First-principles data

## a-In–Ga–Zn–O with cation ratio In:Ga:Zn = 4:1:1, O atom (bonded to 1 In, 1 Ga and 2 Zn; 3.16 Å from the defect) at interstitial H (charge +1; as a hydroxyl; nearest metals Ga at 2.7 Å, Ga at 2.7 Å, In at 2.8 Å, In at 2.8 Å and In at 3.0 Å)
HSE06 on r2SCAN geometries results
remark: such values missed their lab check; a learned potential made the glass
¹⁷O QCC (C_Q): -3.12 MHz

## model of the nitrided SiO₂–4H-SiC(112̄0) interface, Si atom (bonded to 1 H at 1.78 Å and 4 C at 1.90 to 1.95 Å; bonded to the added H; 6.8 Å into the 4H-SiC from the interface) at interstitial H (charge -1; 6.8 Å into the 4H-SiC from the interface) in a stack
PBEsol ΔSCF on HSE06 geometries results
remark: atoms' shifts narrowly missed their lab check; one small model of the interface; the frozen core made Si's shifts 12% too large in test molecules
Si 2p XPS peak shift toward higher binding energy relative to the mean line inside defect-free 4H-SiC: -0.51 eV
initial-state term of the Si 2p XPS chemical shift, measured from the mean peak position within the 4H-SiC of the defect-free model: -0.44 eV
screening contribution to the Si 2p binding-energy shift, referenced to the average peak position inside the 4H-SiC without the defect: -0.07 eV

## C (space group Fd-3m), N on C's site at the 90° Shockley partial, Burgers vector 1/6⟨112⟩, line along ⟨110⟩, glide plane (111), core structure: glide set, with the double-period reconstruction, one defect per 10.1 Å of line
DFT-r2SCAN results
remark: this method missed its lab check in Si
defect–dislocation interaction energy at EF = Eg/2 above the VBM, attraction counted as positive, charge 0 at the core and +1 in bulk: 1.62 eV
defect–dislocation interaction energy at defect charge q = +1, with attraction counted as positive: 0.41 eV
defect–dislocation interaction energy at defect charge q = 0, with attraction counted as positive: 2.23 eV
defect–dislocation interaction energy at defect charge q = -1, with attraction counted as positive: 3.16 eV

## terbium-doped HfO₂, monoclinic P21/c polymorph, 6.25% cation-site substitution, 1.56% of O sites vacant as compensation, stress-free, one quasi-random Hf30Tb2O63 cell
DFT-HSE06 results
direction-averaged clamped-strain static permittivity: 16.8
smallest principal component of the clamped static dielectric tensor: 14.5
intermediate principal static κ at fixed strain: 17.2
largest principal static εr at constant strain: 18.8

## Ga₂O₃ in the amorphous phase, O atom (bonded to 3 Ga at 1.82 to 1.95 Å), defect-free, quenched sample 7
r2SCAN with semicore states results
remark: such values missed their lab check; a learned potential made the glass
¹⁷O QCC (C_Q): 6.29 MHz

## diffusion of the interstitial N along the (103)[010] symmetric tilt grain boundary in C11b MoSi2
RPBE results
remark: not checked against measurements
migration barrier along [010]: 0.70 eV
migration barrier along [3̄01]: 1.67 eV
excess migration barrier over bulk for the easiest direction: -0.17 eV
migration barrier in the easiest direction minus the bulk's, plus the segregation energy: -1.29 eV

## Si(110), with one H on each top Si atom, then modified (added HF: 0.8 per nm²), recoil ejection of H from the surface, kick along the outward normal to the H atom, which has 1 H-Si bond to the surface and lies 1.14 Å below the highest atom, 1.25 nm² cell at 0 K, one trajectory after a recoil of 4.007 eV
r2SCAN molecular dynamics results
ΔE_pot at 1.98 fs: 0.49 eV
ΔE_pot at 4.24 fs: 1.73 eV
ΔE_pot at 7.33 fs: 3.00 eV
ΔE_pot at 12.41 fs: 3.52 eV
ΔE_pot at 20.51 fs: 3.69 eV
ΔE_pot at 31.01 fs: 3.79 eV

## β-Si₃N₄(0001) with 6.0 × 10¹⁴ NH₂/cm² and 6.0 × 10¹⁴ NH/cm², etch step (*N)2(*NH)Si(OH) + H2O(g) + NH3(g) → (*N)2Si(OH)2···*NH2 + NH3(g) (H2O adding across the Si-N back bond (to *NH), with NH3 as the proton's relay), 1.50 nm² cell
HSE06-D3(BJ)//r2SCAN+rVV10 with a ωB97M-V cluster correction results
remark: r2SCAN+rVV10 missed its lab check on barriers; a higher saddle may lie on the way; a lower path may exist; the saddle covers only a later part of the step
E(TS) − E(adsorbed reactants): 2.79 eV
ETS (relative to separated reactants): 1.92 eV

## hexagonal B₂Ta (space group P6/mmm), bismuth diffusion by exchange with a vacancy, on Ta's site, paired with a vacancy of Ta
PBEsol on r2SCAN geometries results
remark: not checked against measurements
solute–vacancy binding energy (positive = attractive): 0.34 eV

## monoclinic HfO₂ (space group P2₁/c), tungsten atom occupying a hafnium lattice site complexed with a barium atom occupying a hafnium lattice site (WHf–BaHf), charge -1, spin 1/2, about C1 symmetry
DD-PBE0 on HSE06 geometries results
summed spin population Σρ(Ba): 0.00 electrons
summed spin population Σρ(Hf): 0.03 electrons
summed spin population Σρ(O): 0.21 electrons
summed spin population Σρ(W): 0.76 electrons

## Zn on Al's site near the interface of amorphous Al2O3 on amorphous In3GaZn2O8, 0.3 Å into the amorphous Al2O3 from interface 1, at a site bonded to 4 O
DFT-r2SCAN results
remark: one site in one model; the glass itself may hold the carrier; the same calculation in HSE06 missed its lab check
0/-1 CTL referenced to the VBM of amorphous In₃GaZn₂O₈: 0.26 eV

## amorphous InGaZnO4 with 6.9 OH per nm², those unreacted O-H bonds that were held in place (6 per cell) around the step O-WF5* + H2O → O-WF4(OH)* + HF (earlier: WF6 binds at O-H and loses F as HF), 1.2 nm² cell
finite-field PBEsol results
remark: not checked against measurements; one small patch, and a learned potential made the glass; the product may have lower forms; each bond is taken as a local mode
combined infrared band strength of their stretches following the step, for polarisation normal to the surface: 173 km/mol

## amorphous Ga-Zn mixed oxide with a molar Ga-to-Zn ratio of 1:1, O atom (bonded to 2 Ga and 1 Zn at 1.83 to 2.03 Å) (the higher in coupling of 2 such), defect-free, quenched sample 6
LAK on r2SCAN geometries results
remark: such values missed their lab check; a learned potential made the glass
¹⁷O QCC (C_Q): 4.92 MHz

## bulk diffusion of Hf in fcc Cu
DFT-r2SCAN results
remark: this method missed its lab check
relative stability of substitutional Hf (energy above the lowest-energy Hf state there): 0.00 eV
energy of the Hf_Cu–V_Cu pair relative to the most stable Hf state there: 0.95 eV

## diamond-cubic Ge, oxygen interstitial defect complexed with a substitutional sulfur impurity (Oᵢ–S_Ge), at the measured lattice, charge +2, Cs symmetry, local vibrational mode: the 3rd highest of 3
RPBE results
harmonic wavenumber for a supercell of 64 lattice sites with single-k-point sampling: 307 cm-1

## the aqueous cleavage of the In-P bond of In(OH)2(H2O)-PH2 (a cluster model of InP) by water, 4 further explicit waters, in pure water, hydrolysis
ωB97M-V/SMD//B3LYP-D4 results
remark: this method missed its lab check; in ωB97M-V/SMD it lies below a neighboring minimum, so is no barrier from that side; includes the metal's uptake of water; the metal may hold too few waters
Gibbs free energy of TS2 (In–P bond cleavage) relative to the separated reactants at 25 °C: 24.2 kJ/mol